First-principles data

Rh(CH2CHCH2)(CO)(a) → Rh(CH2CHCH2)(a) + CO(a), RhAl(110), Al/Rh termination; harmonic transition-state theory on rev-vdW-DF2 (remark: this method missed its lab check on barriers); log10 k_f(200 °C) in s⁻¹ 5.4; log10 k_f(300 °C) in s⁻¹ 6.6; log10 k_f(400 °C) in s⁻¹ 7.5; log10(k_rev/s⁻¹) at 300 °C, per site at unit coverages 9.4
H-transfer step from adsorbed CHNH2 to the Ni(111) surface, CHNH2* → CNH2* + H*; harmonic transition-state theory on rev-vdW-DF2 (remark: this method missed its lab check on barriers); log10 k_f(200 °C) in s⁻¹ 13.0; log10 k_f(300 °C) in s⁻¹ 13.1; log10 k_f(400 °C) in s⁻¹ 13.1; log10(k_rev/s⁻¹) at 300 °C, per site at unit coverages 5.0
reaction Ir(acac)(CO)* → Ir(acac)* + CO* on Ir(111), acac: acetylacetonate; harmonic transition-state theory on RPBE//rev-vdW-DF2; log10 k_f(200 °C) in s⁻¹ 3.3; log10 k_f(300 °C) in s⁻¹ 4.8; log10 k_f(400 °C) in s⁻¹ 5.9; log10(k_rev/s⁻¹) at 300 °C, per site at unit coverages 8.9
Al(CH3CH(CH2)CH3)3I* → Al(CH3CH(CH2)CH3)3* + I* on the Al-terminated Al3Ti(110) surface; harmonic transition-state theory on r2SCAN+rVV10//rev-vdW-DF2 (remark: the same calculation in rev-vdW-DF2 missed its lab check on barriers; no saddle was found on the path); log10 k_f(200 °C) in s⁻¹ 11.1; log10 k_f(300 °C) in s⁻¹ 11.7; log10 k_f(400 °C) in s⁻¹ 12.1; log10(k_rev/s⁻¹) at 300 °C, per site at unit coverages 10.7
reaction Mo((CH3)3CN)* → Mo* + (CH3)3CN* on Si-terminated hexagonal MoSi2(10-11); harmonic transition-state theory on RPBE//rev-vdW-DF2 (remark: the saddle has no imaginary mode on a rigid slab; the barrier may be too low, as DFT didn't follow the whole path); log10 k_f(200 °C) in s⁻¹ 0.8; log10 k_f(300 °C) in s⁻¹ 2.8; log10 k_f(400 °C) in s⁻¹ 4.3; log10(k_rev/s⁻¹) at 300 °C, per site at unit coverages 8.6
the reaction SiHI3* → SiI3* + H* on Cu(111); harmonic transition-state theory on optB88-vdW//rev-vdW-DF2 (remark: the same calculation in rev-vdW-DF2 missed its lab check on barriers; it probably has a faster way to split; no saddle was found on the path; further bonds break past the saddle); log10 k_f(200 °C) in s⁻¹ 10.8; log10 k_f(300 °C) in s⁻¹ 11.3; log10 k_f(400 °C) in s⁻¹ 11.6; log10(k_rev/s⁻¹) at 300 °C, per site at unit coverages 2.5; log₁₀ of the surface reaction probability per collision from the gas phase at 300 °C 0.0
the reaction Ta(CH3)F4* → TaF4* + CH3* on Al-terminated Al3Ta(110); harmonic transition-state theory on r2SCAN+rVV10//rev-vdW-DF2 (remark: the same calculation in rev-vdW-DF2 missed its lab check on barriers); log10 k_f(200 °C) in s⁻¹ 8.6; log10 k_f(300 °C) in s⁻¹ 9.3; log10 k_f(400 °C) in s⁻¹ 9.8; log10(k_rev/s⁻¹) at 300 °C, per site at unit coverages 8.3
the reaction SiH3OC(CH3)(CHC(CH3)(O))* → acac* + SiH3* on Mo(111), acac: acetylacetonate; harmonic transition-state theory on RPBE//rev-vdW-DF2 (remark: a lower, chelated state may have been missed; it probably has a faster way to split; only an estimate, as no saddle converged); log10 k_f(200 °C) in s⁻¹ 12.7; log10 k_f(300 °C) in s⁻¹ 12.7; log10 k_f(400 °C) in s⁻¹ 12.7
the reaction AlI3* + NiCl2* → AlClI3* + NiCl* on Al/Ni-terminated NiAl(110); harmonic transition-state theory on optB88-vdW//rev-vdW-DF2 (remark: the same calculation in rev-vdW-DF2 missed its lab check on barriers; close to its periodic image, so may depend on the cell's size; only an estimate, as no saddle converged; further bonds break past the saddle); log10 of the site-normalized forward rate constant in s⁻¹ at unit coverages, 200 °C 7.7; log10 of the site-normalized forward rate constant in s⁻¹ at unit coverages, 300 °C 8.5; log10 of the site-normalized forward rate constant in s⁻¹ at unit coverages, 400 °C 9.0
cyclo[C(CH)CH(O)CHCCCH](ads) → CHCCHCCCHCHO(ads) on Ru(10-11); harmonic transition-state theory on optB88-vdW//rev-vdW-DF2 (remark: the same calculation in rev-vdW-DF2 missed its lab check on barriers); log10 k_f(200 °C) in s⁻¹ 3.4; log10 k_f(300 °C) in s⁻¹ 5.2; log10 k_f(400 °C) in s⁻¹ 6.5; log10 of the reverse rate constant in s⁻¹ at 300 °C -1.5
*C2H5 + *O → *C2H4 + *OH on Rh(211); harmonic transition-state theory on r2SCAN+rVV10//rev-vdW-DF2 (remark: the same calculation in rev-vdW-DF2 missed its lab check on barriers; the slab's lower magnetic state isn't used); log10 of the site-normalized forward rate constant in s⁻¹ at unit coverages, 200 °C 1.4; log10 of the site-normalized forward rate constant in s⁻¹ at unit coverages, 300 °C 3.3; log10 of the site-normalized forward rate constant in s⁻¹ at unit coverages, 400 °C 4.7; log10(k_rev/s⁻¹) at 300 °C, per site at unit coverages -1.8
the reaction CH2OH* → CH2* + OH* on Si-terminated Mo5Si3(110); harmonic transition-state theory on r2SCAN+rVV10//rev-vdW-DF2 (remark: the same calculation in rev-vdW-DF2 missed its lab check on barriers); log10 k_f(200 °C) in s⁻¹ 8.9; log10 k_f(300 °C) in s⁻¹ 9.6; log10 k_f(400 °C) in s⁻¹ 10.1; log10(k_rev/s⁻¹) at 300 °C, per site at unit coverages -3.2